DFT results

With HSE06//r²SCAN+rVV10, we obtain for Ge(100) slab with F surface coverage of 3.1 atoms per square nanometre, built from the bare p(2×2) surface with buckled dimers (1.28 nm² surface cell) (remark: r2SCAN+rVV10 missed its lab check on level shifts) a highest occupied level of the slab's upper half (relative to vacuum) of -6.31 eV and a lowest unoccupied level of the slab's upper half (relative to vacuum) of -5.21 eV. Calculations on I-covered InP(110) at a coverage of 2.7 I atoms/nm², starting from the clean surface (1.47 nm² surface cell) with r²SCAN+rVV10 (remark: a rebuilt layer, which a real surface needn't reach; this method missed its lab check on level shifts) yield a highest occupied level of the slab's upper half (relative to vacuum) of -5.94 eV and a lowest unoccupied level of the slab's upper half (relative to vacuum) of -4.61 eV. Calculations on Cl-covered In$_{0.5}$Ga$_{0.5}$As(110) at a coverage of 16.5 Cl atoms/nm², starting from the clean surface (1.46 nm² surface cell) with r²SCAN+rVV10 (remark: a rebuilt layer, which a real surface needn't reach; the alloy is an ordered stand-in; this method missed its lab check on level shifts) yield a highest occupied level of the slab's upper half (relative to vacuum) of -7.30 eV and a lowest unoccupied level of the slab's upper half (relative to vacuum) of -6.00 eV. With HSE06//r²SCAN+rVV10, we obtain for initially clean monoclinic WO$_{3}$(001) with 0.9 O per nm² each replaced by 2 Br (1.08 nm² surface cell) a highest occupied level of the slab's upper half (relative to vacuum) of -7.83 eV and a lowest unoccupied level of the slab's upper half (relative to vacuum) of -6.55 eV. With HSE06//r²SCAN+rVV10, we obtain for restructured fluorinated hexagonal La$_{2}$O$_{3}$(0001) bearing F, with 1.7 O per nm² each replaced by 2 F (1.20 nm² surface cell) a highest occupied level of the slab's upper half (relative to vacuum) of -7.30 eV and a lowest unoccupied level of the slab's upper half (relative to vacuum) of -1.00 eV. Calculations on the surface obtained from bare rutile SnO$_{2}$(110) by removing 0.8 O per nm² and incorporating 2 F for every O lost (1.29 nm² surface cell) with r²SCAN+rVV10 (remark: sensitive to the slab's thickness) yield a highest occupied level of the slab's upper half (relative to vacuum) of -8.10 eV and a lowest unoccupied level of the slab's upper half (relative to vacuum) of -6.67 eV. Calculations on the AlN(0001) surface precovered with 3/4 ML OH and 1/4 ML H$_{2}$O atop Al, with 2.0 HF per nm² then adsorbed (1.00 nm² surface cell) with r²SCAN+rVV10 (remark: a rebuilt layer, which a real surface needn't reach; the polar slab has an unscreened field; the starting surface has a lower form) yield a highest occupied level of the slab's upper half (relative to vacuum) of -7.53 eV and a lowest unoccupied level of the slab's upper half (relative to vacuum) of -2.53 eV. Calculations on the surface obtained from bare rutile GeO$_{2}$(110) by removing 3.7 O per nm² and incorporating 2 F for every O lost (1.07 nm² surface cell) with r²SCAN+rVV10 (remark: sensitive to the slab's thickness) yield a highest occupied level of the slab's upper half (relative to vacuum) of -9.17 eV and a lowest unoccupied level of the slab's upper half (relative to vacuum) of -6.20 eV.